Computed values

formula; space group; case; method; remark; result
V3Ag; Pm-3n; -; DFT-PBEsol; -; cell volume per atom 13.9 Å^3/atom
YAg2In4; P4/mmm; -; DFT-PBEsol; -; "wavenumber of the lowest-lying optical phonon at the Brillouin zone centre (negative if imaginary) 56.94 cm^-1; basal-plane ρ_e-ph at 300 K 18.27 uOhm cm; 300 K lattice-scattering resistivity along c 28.84 uOhm cm; EPC constant λ 0.436; electron mean free path at 300 K 8.318 nm"
Sr2LaBiO6; R-3; on the lattice of Ca2LaBiO6; DFT (r2SCAN); without LO-TO splitting; top zone-centre optical mode 689 cm^-1
HfNb2Mo; Immm; -; r2SCAN+SOC; -; "electronic DOS in a window of about ±0.2 eV centered on the Fermi energy 1.057 states/eV per atom; ⟨v_F⟩ 4.225 10⁵ m/s"
NbRuCu; P63/mmc; -; DFT (r2SCAN); -; "electronic DOS in a window of about ±0.2 eV centered on the Fermi energy 0.665 states/eV per atom; direction-averaged Drude plasma frequency 3.582 eV; intraband plasma energy for polarisation parallel to the basal plane 3.470 eV; Drude plasma energy ħω_p along the c axis 3.795 eV; ⟨ρλ⟩ (orientational average) 13.81 10⁻¹⁶ Ω m²; basal-plane resistivity scaling figure of merit (ρ_0λ) 15.40 10⁻¹⁶ Ω m²"
half-Heusler LiInGe; -; -; optB88-vdW; -; cell volume per atom 22.5 Å^3/atom
NaAlHfPbO6; R3; -; r2SCAN+rVV10; -; formation enthalpy -2.55 eV/atom
CaRhP; P-6m2; -; RPA@r2SCAN; -; formation enthalpy -0.92 eV/atom
Mg2Hg4Se5S; Cm; +0.75% biaxial strain in the (100) plane; hybrid DFT (HSE06); -; wavenumber of the lowest-lying optical phonon at the Brillouin zone centre (negative if imaginary) 27.04 cm^-1
Nb2CN; P63/mmc; -; DFT-PBEsol; -; room-temperature resistivity 22.7 uOhm cm
LiSb3O4Br2; Amm2; on the lattice of LiSb3O4Cl2; DD-RSH-CAM; -; calculated min. direct gap 3.930 eV
ZrSi2C3; Pmm2; -; LAK; -; harmonic mean of the directional hole effective masses 0.838 mₑ
PtSe2I6; P-1; -; r2SCANh; -; calculated E_gap 0.80 eV
LaHBrI; R3m; at 2 GPa; vdW-DF-cx; without LO-TO splitting; top zone-centre optical mode 1052 cm^-1
L12 titanium trialuminide; Pm-3m; +1% biaxial strain in the (001) plane; hybrid DFT (HSE06); -; wavenumber of the lowest-lying optical phonon at the Brillouin zone centre (negative if imaginary) 257.4 cm^-1
GeSiCSn; R3m; -; PET-OMat-S (machine-learned potential); without LO-TO splitting; top zone-centre optical mode 698 cm^-1
Pb4CdTe5; Immm; -; hybrid DFT (HSE06); -; formation enthalpy -0.44 eV/atom
InAl2P2Sb; I-4m2; at 8 GPa; hybrid DFT (HSE06); -; calculated E_gap 1.49 eV
CrNi5; F-43m; -; r2SCAN+rVV10; not the ground state; magnetic moment 1.15 μ_B/atom
chalcopyrite magnesium silicon diphosphide; -; -; DFT (r2SCAN); -; formation enthalpy -0.53 eV/atom
Na2SrPbI6; R3; -; DFT-PBEsol; -; static ε_r 9.2
In2GaP3; I-4m2; -2.25% biaxial strain in the (001) plane; DFT (r2SCAN); -; cell volume per atom 23.3 Å^3/atom
CsZnTlF4; I4mm; +3% uniaxial strain along [001]; DFT (LDA); -; cell volume per atom 17.1 Å^3/atom
MgCdZnO3; P3m1; -1.5% biaxial strain in the (0001) plane; PBEsol+U; -; calculated min. direct gap 0.533 eV
SrLa2S2F4; I4/mmm; -0.5% biaxial strain in the (001) plane; DFT (r2SCAN); -; calculated E_gap 2.20 eV
TaVSi2SbP; P4mm; -; HISS; -; cell volume per atom 15.3 Å^3/atom
RbTe; Pbam; -; SG4; -; wavenumber of the lowest-lying optical phonon at the Brillouin zone centre (negative if imaginary) 17.87 cm^-1
AlBN2; P-4m2; +1% biaxial strain in the (001) plane; PET-OMAD-S (machine-learned potential); -; "Tr(κ_L)/3 at 300 K 104.8 W/m-K; lattice thermal conductivity perpendicular to the c axis at 300 K 121.5 W/m-K; lattice contribution to the c-axis thermal conductivity at 300 K 71.38 W/m-K; orientation-averaged phonon thermal conductivity at 300 K for isotopically pure material 107.5 W/m-K"
CdHgSe2; I-42d; -; hybrid DFT (HSE06); -; calculated E_gap 0.65 eV
Ti2AlN; P63/mmc; -2% uniaxial strain along [1-100]; MACE-MPA-0 (machine-learned potential); without LO-TO splitting; top zone-centre optical mode 524 cm^-1
caesium nitrite; Imm2; -; GAM; -; "wavenumber of the lowest-lying optical phonon at the Brillouin zone centre (negative if imaginary) 21.96 cm^-1; mean electronic dielectric constant ε_∞ 2.128; direction-averaged n(0) 1.459"
La2AlSi2; Immm; -; PET-MAD-S 1.6 (machine-learned potential); without LO-TO splitting; top zone-centre optical mode 255 cm^-1